Computed values

GaIn3As4 at a strain of +1.2% by DFT-PBEsol -> energy of formation from the binary constituents 13.2 meV atom⁻¹
silver indium pyrophosphate (AgInP2O7) (space group No. 14) by DFT (r2SCAN) -> calculated smallest valence-to-conduction band separation at the same k-point 3.13 eV
Pr2Ni3As4 (space group No. 115) by DFT (r2SCAN) (remark: 4f levels left out) -> calculated band gap 0.00 eV
Pr2ThCo4I (space group P-6m2) by DFT-PBEsol -> mass per unit volume 8.58 g cm⁻³, DOS at E_F 0.80 per eV per atom
lithium oxide bromide antiperovskite by r2SCAN's bands and phonons, by Fröhlich's formula -> Fröhlich coupling constant α of the more strongly coupled carrier (r2SCAN phonons) 3.8
LaRu3B2 (space group No. 191) by DFT-PBE -> mass per unit volume 9.35 g cm⁻³, energy above the convex hull of competing phases 30 meV atom⁻¹, cohesive energy (E_coh) 6.56 eV per atom, DOS at E_F 0.65 per eV per atom
Si: silicon with 2 Sb added and 1 Si removed, in charge state +1, structure 4a9604 by DFT (r2SCAN) -> energy referenced to the starting point -0.41 eV
CsBa2Au3 (space group No. 63) by DFT-PBE -> atomic volume 37.0 A^3/atom
SiC: 4H-SiC with 3 Si added and 2 C removed, structure ff9d24 by our DFT code (PBEsol) -> energy referenced to the starting point -2.02 eV
AcRuSi3 (space group No. 107), (1 1 0) surface by DFT (r2SCAN) -> surface energy 1.21 J m⁻²
Σ = 5 (310) CSL boundary in Ag with B and C segregants by our DFT code (PBE) -> grain boundary formation energy -1.23 J m⁻², interface separation work (W_sep) 1.24 J m⁻², grain-boundary expansion e_GB 0.695 Å
ZnRhF5 (space group C2/c) by PET-OMat, on slabs that it relaxed and DFT didn't -> average surface energy of the equilibrium crystal shape from slabs relaxed only with a machine-learning potential 0.50 J m⁻², area fraction of the dominant facet family in the Wulff shape (slabs relaxed by MLIP only) 33 %, equilibrium crystal shape (ECS) flatness with MLFF-only slab relaxation 1.06, Wulff shape elongation (slabs relaxed with an MLIP only) 1.13, Wulff particle sphericity Ψ (slabs relaxed by MLFF only) 0.92
Tl-1201 (TlSr2CuO5) by DFT (r2SCAN) -> net spin moment 0.01 Bohr magnetons per atom
La4NiN (space group No. 36), (0 1 0) surface by DFT (r2SCAN) -> WF 2.65 eV
LiCaAu (space group No. 216) by DFT (r2SCAN) -> enthalpy of formation -0.48 eV per atom
LaLu7Ir8 (space group No. 123) by DFT (r2SCAN) -> enthalpy of formation -0.95 eV per atom
YNiSb (space group No. 216) by DFT (r2SCAN) -> mass per unit volume 7.05 g cm⁻³, energy above the convex hull of competing phases -57 meV atom⁻¹, cohesive energy (E_coh) 4.76 eV per atom
SrZnOSe (space group No. 186) by DFT (r2SCAN) -> enthalpy of formation -2.01 eV per atom
BaSn2 (space group P-3m1) by DFT-PBE -> enthalpy of formation -0.60 eV per atom
Sr2BeSi2O7 (space group No. 113) by DFT (r2SCAN) -> net spin moment 0.00 Bohr magnetons per atom
CoGaGe (space group No. 129) by DFT (r2SCAN) (remark: the magnetic order is undecided) -> maximum atomic magnetic moment μ_max 0.75 μ_B, magnetization 0.00 T, magnitude of the spin polarization at the Fermi level 0.0 %, energy advantage of parallel spin alignment over the best alternative arrangement -1 meV per magnetic atom
B19 TiPt (space group Pmma), (001) surface by r2SCAN+rVV10 -> surface energy 2.29 J m⁻²
LiInTe2O8 (space group No. 15) by DFT (r2SCAN) -> atomic volume 11.6 A^3/atom
CsCl-type CaPd (space group Pm-3m), (211) surface by DFT-PBE -> WF 2.96 eV
K2NiF4-type caesium tetrachlorocadmate (space group No. 139) by DD-r2SCANH with spin-orbit coupling -> difference between the lowest direct and fundamental band gaps (E_dir − E_g) in DD-r2SCANH 0.47 eV
GaAs with a GaP content of 40%, doped with 10^18.7 Be atoms/cm³ and 10^18 N atoms/cm³, after growth at 850 °C with anion share 0.7 by VASP (PBEsol) -> log₁₀ of the valence-band hole concentration in cm⁻³ 18.70, μ − μ_sat 0.626 eV
Th3Si2 (space group P4/mbm) by DFT (r2SCAN) -> mass per unit volume 9.71 g cm⁻³, energy above the convex hull of competing phases -53 meV atom⁻¹, cohesive energy (E_coh) 6.11 eV per atom, DOS at E_F 0.81 per eV per atom; vs experiment: density = 9.79 g/cm³ (X-ray)
Hf2VIr3 (space group No. 166), (01-12) surface by DFT (r2SCAN) -> WF 4.08 eV
SrAc3 (space group No. 221), (1 1 1) surface by DFT-PBE -> WF 2.85 eV
Tl2BrF (space group No. 166) by hybrid DFT (HSE06) -> calculated band gap 2.04 eV
perovskite potassium trifluoromagnesate (space group No. 221) by r2SCAN+rVV10 -> mass per unit volume 3.21 g cm⁻³, energy above the convex hull of competing phases -27 meV atom⁻¹, cohesive energy (E_coh) 4.70 eV per atom; vs experiment: density = 3.2 g/cm³
niobium oxide trifluoride (NbOF3) (space group No. 63) by r2SCAN+rVV10 -> mass per unit volume 4.30 g cm⁻³, energy above the convex hull of competing phases -42 meV atom⁻¹, cohesive energy (E_coh) 5.75 eV per atom